First-principles data

Crystal  Space group  System  Functional  Remark  Result
RuCoAl  Cmcm  biaxial ε_∥ = +0.8%, (001) plane  r²SCAN  without LO-TO splitting  maximum zone-center phonon frequency (no LO-TO splitting) 418 1/cm
CaAg2SiSe3S  P1  -  DFT-LDA  doubtful: it relaxed to a cell whose proportions differ from the given one's by over 8%  formation energy referenced to the I222 phases of CaAg2SiSe4 and CaAg2SiS4 1.484 meV per atom
K2BaMo2O8  R-3m  +2% uniaxial strain along [1-100], other dimensions held  r2SCAN+D3(BJ)-ATM  -  mean high-frequency relative permittivity 2.902; orientationally averaged refractive index in the long-wavelength limit 1.704
Ag2PbSnCl6  R3  -  HSE  -  formation energy from the elements -0.90 eV per atom
ZrZnAl2  P4/mmm  at the lattice parameters of ZrAuAl2  optB88-vdW  -  N(E) within ~0.2 eV of E_F 0.261 states/eV per atom
SrMg2H6  P4/mmm  -  N12  -  elastic stiffness c13 31.30 GPa; elastic stiffness c33 86.56 GPa; elastic stiffness c44 20.12 GPa; Poisson's ratio (Hill) 0.247; polycrystalline longitudinal sound velocity 6.130 km/s; polycrystalline transverse sound velocity 3.555 km/s
Sr2CdSb2  Cmc21  under uniaxial strain of +1% in the [001] direction  HSE  -  largest Sb–ligand distance in the first coordination shell 3.442 Å; mean transverse strain ε_trans -0.233 %
NbAu2  P6/mmm  at 12 GPa  r²SCAN  -  lowest ω_opt(Γ) (< 0 if imaginary) 60.09 1/cm
HfNiSi2  Pmn21  -  TM  -  N(E) within ~0.2 eV of E_F 0.281 states/eV per atom
CuAgIn4  P4/mmm  -  HSEsol  -  mean atomic volume 21.7 Å³/atom
Sr2PdO4  Cmmm  -  GGA-PBEsol  -  mean atomic volume 16.4 Å³/atom
MgY2Au  P4/mmm  -  optB88-vdW  -  mean atomic volume 24.6 Å³/atom